Simulation summary

When HfPd4Al3 [R-3m] is calculated with r²SCAN, the ε_2^inter(3 eV) is 9.6 and the ε_2^inter(5 eV) is 8.0.

When HfZrFeCo [F-43m] is calculated with r²SCAN (remark: metallic, and in good metals electrons carry most of the heat), the Pugh's ductility index (B/G) is 1.97, the longitudinal elastic wave velocity (v_l) is 4.94 km s⁻¹, the v_t is 2.72 km s⁻¹, the average sound velocity is 3.03 km s⁻¹, the θ_D is 358 K and the minimum lattice contribution to the thermal conductivity is 0.91 W/m-K.

When Li2HfPd2 [I4/mmm] is calculated with r²SCAN, the electric field gradient V_zz at Li is -0.01 ×10²¹ V/m², the electric field gradient V_zz at Hf is 10.2 ×10²¹ V/m², the η_Q(Hf) is 0.00, the magnitude of the Hf quadrupole coupling constant is 832 MHz, the maximum hafnium nuclear quadrupole resonance (NQR) frequency is 178 MHz and the electric field gradient V_zz at Pd is -6.08 ×10²¹ V/m².

We ran r²SCAN on Ca5Al9 [R-3m] and found that its Re(ε) at 633 nm is -0.61 and its imaginary part of the dielectric function at 633 nm is 23.

When CaTcIrSi2 [I-4m2] is calculated with r²SCAN, the ε_2^inter(3 eV) is 10 and the ε_2^inter(5 eV) is 7.6.

When LaY3Te4 [Cmmm] is calculated with r2SCAN+rVV10, the ε_2^inter(0.5 eV) is 5.8, the ε_2^inter(0.75 eV) is 2.8, the ε_2^inter(1 eV) is 2.2, the ε_2^inter(1.25 eV) is 2.3, the ε_2^inter(1.5 eV) is 2.6 and the ε_2^inter(2 eV) is 3.0.

We ran r2SCAN+U on FeGeSbO6 [P4_2nm] and found that its net spin moment is 0.0 μ_B/atom.

When HfTiN2 [I41/amd] is calculated with r²SCAN, the magnitude of the Ti quadrupole coupling constant is 4.75 MHz, the maximum titanium nuclear quadrupole resonance (NQR) frequency is 1.02 MHz, the electric field gradient V_zz at N is 1.13 ×10²¹ V/m², the η_Q(N) is 0.80, the magnitude of the N quadrupole coupling constant is 0.559 MHz and the maximum nitrogen nuclear quadrupole resonance (NQR) frequency is 0.531 MHz.